Calculated properties

vdW-DF2 predicts that NH₂ adsorbed on bare Ti-terminated TiN(111) (adsorbed as the whole molecule, 1.08 per square nanometre) (remark: the same calculation in r2SCAN+rVV10 missed its lab check) has a ΔE_ads (negative means binding) of -4.09 eV.

rev-vdW-DF2//r2SCAN+rVV10 gives CF₃COOH adsorbed at the a-Si₃N₄ surface with 4.3 nm⁻² NH₂ and 4.3 nm⁻² NH (adsorbed as the whole molecule, 0.86 per square nanometre) (remark: not checked against measurements; one small patch, and a learned potential made the glass; the surface is metastable, as it has a lower form; at best metastable, as a reacted form is lower in r2SCAN+rVV10) a ΔE_ads (negative means binding) of -0.96 eV.